Computed values

We ran PBEsol on the anatase polymorph of TiO2 ((001) film at -1% biaxial strain, space group I41/amd, the ideal anatase cell's axes a ≤ b, single domain at 0 K and fixed strain) (remark: the same calculation in r2SCAN+rVV10 missed its lab check) and found that its Tr(ε_static)/3 is 43.6, its static k value in the film thickness direction is 29.6, its εa(0) is 50.7, its total (electronic + ionic) dielectric constant along b is 50.7 and its static relative permittivity along the c axis is 29.6.

When Cr_i in polar orthorhombic HfO2 [Pca2_1] is calculated with r2SCAN, the chromium Bader net charge at a total defect charge of +5 is 2.13 e, the chromium Bader net charge at a total defect charge of +4 is 1.97 e, the chromium Bader net charge at a total defect charge of +3 is 1.75 e, the chromium Bader net charge at a total defect charge of +2 is 1.42 e, the chromium Bader net charge at a total defect charge of +1 is 1.11 e and the chromium Bader net charge at a total defect charge of 0 is 0.87 e.

When the gas-phase DI channel e⁻ + GaCl3(NH3) → 2e⁻ + GaCl2(NH3)⁺ + Cl is calculated with PBE0-D3(BJ)//ωB97X-D3(BJ) (remark: not checked against measurements), the reaction threshold energy from thermochemistry at 0 K is 11.09 eV.

We ran HSE06 on Lu5Ge3C [P6_3/mcm] (r2SCAN structure) and found that its ballistic conductance per unit area across the (0001) plane is 0.394 ×10¹⁵ S/m², its ballistic conductance per unit area across the (10-10) plane is 0.165 ×10¹⁵ S/m², its ballistic conductance per unit area across the (11-20) plane is 0.165 ×10¹⁵ S/m² and its ballistic conductance per unit area across the (10-11) plane is 0.322 ×10¹⁵ S/m².

When the electron-induced breakup of a free AcOH molecule into structurally rearranged OAc⁺, a neutral hydrogen atom and 2 outgoing electrons (parent molecule: acetic acid) is calculated with B2GP-PLYP-D3(BJ)//ωB97X-D3(BJ) (remark: this method's mean absolute error is over its lab check's limit), the reaction threshold energy from thermochemistry at 0 K is 12.14 eV.

When an O atom (bonded to 2 Ga and 1 Zn; 3.53 Å from the defect) at interstitial H (charge +1; as a hydroxyl; nearest metals Ga at 2.4 Å, Zn at 2.5 Å, Ga at 2.9 Å, In at 3.0 Å and In at 3.0 Å) in amorphous indium gallium zinc oxide with an atomic ratio of In:Ga:Zn = 1:3:2 is calculated with HSE06 on r2SCAN geometries (remark: such values missed their lab check; a learned potential made the glass), the ¹⁷O QCC (C_Q) is 6.17 MHz.

We ran ωB97M-V//ωB97X-D3(BJ) on the gas-phase dissociation TiCl2(NEt2)⁺ (rearranged) → TiCl2 + NEt2⁺ (rearranged) (remark: not checked against measurements) and found that its fragmentation energy at 0 K is 0.96 eV.

When an O atom (bonded to 2 Ga and 1 Zn; 2.92 Å from the defect) at interstitial H (charge +1; as a hydroxyl; nearest metals In at 2.6 Å, Ga at 2.6 Å, In at 2.7 Å, Ga at 2.7 Å and Ga at 3.0 Å) in amorphous indium gallium zinc oxide with an atomic ratio of In:Ga:Zn = 2:2:1 is calculated with r2SCAN (remark: not checked against measurements; a learned potential made the glass; without the cell's charged background, about 0.2 eV higher per unit of positive charge; with the core hole its sign may differ), the initial-state oxygen 1s core-electron binding energy minus its mean value in the film without defects is 0.63 eV and the initial-state oxygen 1s core-electron binding energy minus that of the same atom without the defect is 0.24 eV.

We ran r2SCAN on Rh self-diffusion along the coincidence interface of Rh(111) with Ta-terminated WC-type TaN(0001) (matched at 16:13 surface cells, rotated by 13.9°, TaN strained by 1.5% and 1.5%) (remark: this method missed its lab check; an idealized interface) and found that its Rh vacancy migration energy along [-101] is 1.39 eV, its Rh vacancy migration energy along [1-21] is 1.39 eV, its Rh self-interstitial migration energy along [-101] is 0.89 eV and its Rh self-interstitial migration energy along [1-21] is 0.89 eV.

When a Ga atom (bonded to 4 O; 3.49 Å from the defect) at an O vacancy holding two H (charge +2; as one H on metal and a hydroxyl; the missing O was bonded to 2 In, 1 Ga and 1 Zn; nearest metals Zn at 2.0 Å, Ga at 2.1 Å, In at 2.5 Å, In at 2.9 Å and Ga at 3.2 Å) in amorphous indium gallium zinc oxide with an atomic ratio of In:Ga:Zn = 1:2:1 is calculated with LAK on r2SCAN geometries (remark: such values missed their lab check; a learned potential made the glass), the C_Q(⁷¹Ga) is 12.9 MHz.

When the gas-phase reaction Co(MeCp)(chd) + NH3 → Co(NH2)(chd) + MeCpH (chd: 1,3-cyclohexadiene) is calculated with r2SCAN-D4//PBE0-D3(BJ) (remark: not checked against measurements; the saddle lies below the separated products; the products need a change of spin; the barrier from the reactants' complex may be much higher), the enthalpy of activation at 298 K (one step, relative to separated reactants) is 175.9 kJ/mol.

When polar orthorhombic (Pca21) ZrO2 with Ce on 12.5% of the cation sites ((111) film at +2% biaxial strain, one quasi-random Zr28Ce4O64 cell, single domain, axis 1 the long one and 3 along the polarization as counted from fluorite) is calculated with PBEsol (remark: not checked against measurements), the piezoelectric tensor element e33 is -1.48 C/m2, the piezoelectric tensor element e31 is -2.13 C/m2, the piezoelectric tensor element e32 is -1.80 C/m2, the piezoelectric tensor element e15 is -0.30 C/m2 and the piezoelectric tensor element e24 is 0.79 C/m2.

When the reaction Si-C + H2 → Si-H + H-C of one molecule with one Si-C bond in hydrogenated amorphous silicon carbon nitride (SiCN:H) with 39 at.% H (model composition Si36N22C28H54) (at one 1.89 Å bond picked as typical, with the attacked Si bonded to 1 N and 3 C, and the leaving C to 4 Si at angles of 89°, 104° and 132° to the bond, before the molecule comes) is calculated with r2SCAN+rVV10 (remark: the glass is a bond-switching model), the partial charge of the attacked silicon from Bader analysis is 2.76 e and the Bader charge of the leaving carbon is -2.77 e.

When interstitial H near the interface of h-BN on monolayer MoS2 (3.6 Å into the h-BN from interface 2, bonded to 1 N at charge +1, bonded to 2 B at charge -1) is calculated with HSE06+D3(BJ) (remark: one site in one model), the net spin polarization N↑ − N↓ in charge state -1 is 0.00 μB, the shortest bond distance from the H atom, to a neighbouring B, charge state -1 is 1.361 Å and the IAO charge of the H atom, charge state -1 is -0.04 e.

We ran r2SCAN+rVV10//rev-vdW-DF2 on the reaction TiF4* + Al* → TiF3* + AlF* on Al-terminated γ-TiAl(110) (remark: the same calculation in rev-vdW-DF2 missed its lab check; the saddle is only one stage's, and another may be higher; DFT didn't follow the whole path; the slab's lower magnetic state isn't used) and found that its activation energy Ea (reference: reactants adsorbed separately) is 0.48 eV.

When the Br-transfer step from adsorbed SiBr3CH3 to the W(110) surface, SiBr3CH3* → SiBr2CH3* + Br* is calculated with RPBE//rev-vdW-DF2 (remark: not checked against measurements), the reaction energy with each species adsorbed separately is -2.49 eV.

We ran optB88-vdW//rev-vdW-DF2 on SiCl3* → SiCl2* + Cl* on Ni/Si-terminated NiSi(111) (remark: not checked against measurements) and found that its reaction energy with each species adsorbed separately is -0.57 eV.

We ran ωB97M-V/SMD//B3LYP-D4 on the aqueous Si(OH)3-OSiH3 + H2F3⁻ reaction (Si–O cleavage, SiO2 cluster model) (3 further explicit waters, etchant at 1 mol/L, associative path) (remark: this method missed its lab check) and found that its electronic complexation energy (reactant complex minus separated reactants) is -63.9 kJ/mol, its relative electronic energy of TS1 (Si–F formation and H transfer, separated reactants set to zero) is -25.0 kJ/mol, its electronic energy of INT1 (adduct) relative to the isolated reactants is -57.2 kJ/mol, its electronic energy of TS2 (H transfer) relative to the separated reactants is -43.0 kJ/mol, its electronic energy of the addition intermediate Int2 relative to the separated-reactant asymptote is -54.0 kJ/mol and its electronic energy of the hydrogen-transfer transition state (TS3) referenced to the infinitely separated reactants is -37.3 kJ/mol.

We ran rev-vdW-DF2//r2SCAN+rVV10 on the removal of one surface atom as GeO(g) on chlorine-terminated (100) surface of Si0.5Ge0.5 in the 2×1 reconstruction, each dimer atom singly capped, following adsorption of 3.3 oxygen atoms per square nanometer (1.23 nm² cell) (remark: not checked against measurements; a rebuilt layer, which a real surface needn't reach; an upper bound; one random arrangement of the alloy) and found that its energy required for removal at the least strongly held site found, any ligands being taken from the surface is 3.85 eV.

When the gas-phase abstraction Ir(EtCp)(cod) + OH → Ir(cyclo[CH2CH2CHCHCH2CHCHCH])(EtCp) + H2O (cod: 1,5-cyclooctadiene) is calculated with transition-state theory with Eckart tunneling on PBE0-D3(BJ)//ωB97X-D3(BJ) (remark: not checked against measurements; overstated, as the saddle lies below the reactants), the log10 of the high-pressure-limit rate constant (cm³ molecule⁻¹ s⁻¹) at 100 °C is -9.7, the log10 of the high-pressure-limit rate constant (cm³ molecule⁻¹ s⁻¹) at 200 °C is -10.3, the log10 of the high-pressure-limit rate constant (cm³ molecule⁻¹ s⁻¹) at 300 °C is -10.7 and the log10 of the high-pressure-limit rate constant (cm³ molecule⁻¹ s⁻¹) at 400 °C is -11.1.

When Se_As in GaAs is calculated with HSE06 + a hydrogenic model with r2SCAN's band mass (remark: spin-orbit coupling matters here, and is left out; this method missed its lab check), the (+/0) CTL above the VBM is 1.36 eV and the (+/0) CTL below the CBM is 0.00 eV. Measurements on GaAs (F-43m) find a defect level below the conduction band of 0.005 eV (for Se, shallow donor, activation energy) and a defect level below the conduction band of 0.0059 eV (for Se, donor, As site).

We ran r2SCAN ΔSCF on r2SCAN+rVV10 geometries on an O atom (bonded to W; one of 2 alike) of gaseous dichlorodioxotungsten (WO2Cl2) (isolated molecule) (remark: its lab check passed, but lacked some of these elements) and found that its O 1s XPS binding energy on the vacuum scale with single-line experimental calibration is 538.13 eV, its O 1s chemical shift referenced to the oxygen atom bonded to 2 H in the free H2O molecule is -1.77 eV, its O 1s CLS in the initial-state approximation, relative to O bonded to 2 H in an isolated H2O molecule is 1.22 eV and its final-state effect on the O 1s core-electron binding energy shift from O bonded to 2 H in gaseous H2O is -2.99 eV.

We ran LAK on r2SCAN geometries on a Ga atom (neighbours O at 1.81, 1.81, 1.85 and 1.91 Å; nearest metal Ga at 2.96 Å; 4.61 Å from the defect) at an O vacancy (charge +1; the missing O was bonded to 1 Ga and 2 Zn; nearest metals Ga at 1.6 Å, Zn at 1.6 Å, Zn at 2.5 Å, Ga at 3.3 Å and Ga at 3.3 Å) in a-Ga-Zn-O (cation ratio Ga:Zn = 1:1) (remark: not checked against measurements; a learned potential made the glass; the isotropic part lacks core polarization; this form is never the stable one in HSE06) and found that its ⁶⁹Ga Fermi-contact hyperfine constant is 49.0 MHz, its principal ⁶⁹Ga hyperfine coupling constant of smallest magnitude is 44.7 MHz, its principal value of A(⁶⁹Ga) with the second-largest magnitude is 45.0 MHz and its largest-magnitude ⁶⁹Ga A-tensor principal component is 57.4 MHz.

We ran DD-PBE0 on HSE06 geometries on Fe_Zr in m-ZrO2 (charge -1, spin 5/2, about C1 symmetry, nucleus: Zr with 7 O at 2.03 to 2.31 Å, 3.83 Å from the atom with the most spin) (remark: hardly checked against measurements for such a metal; the isotropic part lacks core polarization) and found that its ⁹¹Zr anisotropic hyperfine coupling constant b (A∥ = a + 2b) is -0.44 MHz.

We ran transition-state theory on r2SCAN+rVV10 on the reaction [C5H9O2]* + Hf(NMe2)4 → NMe2* + [C5H9O2]Hf(NMe2)3* (Hf(NMe2)4 = tetrakis(dimethylamido)hafnium) at a full inhibitor layer of pivalic acid (bound by tBuCOOH → C5H9O2* + ½ H2; 3.4 per nm²), less one molecule per cell, on clean Cu(111) (1.48 nm² cell, gas at 10 Pa) (remark: not checked against measurements; an unconfirmed saddle; with estimated vibrations) and found that its log10 of the forward prefactor in s⁻¹ at 250 °C, with the adsorbed state as the initial state is 13.1 and its log10 of the surface reaction rate constant relative to the adsorbed state, k in s⁻¹, T = 250 °C is -2.7.

We ran r2SCAN on an O atom (bonded to 4 In; 3.86 Å from the defect) at an O vacancy (charge +2; the missing O was bonded to 1 In, 1 Ga and 2 Zn; nearest metals Zn at 2.1 Å, In at 2.5 Å, Ga at 2.6 Å, Zn at 2.7 Å and Zn at 3.5 Å) in amorphous indium gallium zinc oxide with an atomic ratio of In:Ga:Zn = 4:2:3 (remark: such values missed their lab check; a learned potential made the glass; includes a lasting rearrangement of the glass) and found that its ¹⁷O QCC (C_Q) is 2.12 MHz and its EFG tensor asymmetry is 0.61.

When the gas-phase reaction Ru(dmpd)2 → Ru(CH3C(CH2)CHC(CH2)CH2) + Hdmpd (Hdmpd: 2,4-dimethyl-1,3-pentadiene, dmpd: 2,4-dimethylpentadienyl) is calculated with rev-vdW-DF2//PBE0-D3(BJ) (remark: not checked against measurements), the ΔH_298K of reaction is 392.0 kJ/mol.

When beta-ZrI2 is calculated with rev-vdW-DF2, the phonon cutoff frequency ν_max, excluding LO–TO splitting is 226 cm-1, the E_ZPE is 0.022 eV/atom and the phonon entropy at 298 K per mole of formula units is 124.5 J/(mol K).

We ran r2SCAN+rVV10 with HSE06 band edges on Si_Se in rhombohedral InSe (on the 3a site with 3 In neighbours at a mean 2.65 Å, with the pure elements as reservoirs) (remark: not checked against measurements) and found that its formation energy for EF in the middle of the band gap is 3.37 eV and its energetically most favorable charge state, Fermi level halfway between VBM and CBM is -1 e.

We ran r2SCAN on the 13 O atoms (those within 4 Å of the defect) at an O vacancy (charge 0; the missing O was bonded to 1 In, 2 Ga and 1 Zn; nearest metals Ga at 1.5 Å, Ga at 1.7 Å, Zn at 2.2 Å, In at 2.4 Å and Ga at 3.5 Å) in InGaZnO4 (amorphous) (remark: not checked against measurements; a learned potential made the glass) and found that its site-averaged initial-state O 1s CLBE shift relative to the same sites without the defect is 0.07 eV.

When the gas-phase dissociative ionization e⁻ + AlMe2(SMe) → AlMe2 + SMe⁺ + 2 e⁻ is calculated with r2SCAN-D4//ωB97X-D3(BJ) (remark: not checked against measurements), the reaction threshold energy from thermochemistry at 0 K is 12.86 eV.

When Ti(OiPr)4 adsorbed on bare Ir(111) (coverage 0.63 per nm², intact) is calculated with rev-vdW-DF2 (remark: the same calculation in r2SCAN+rVV10 missed its lab check), the adsorption energy, negative when adsorption is favourable is -2.06 eV.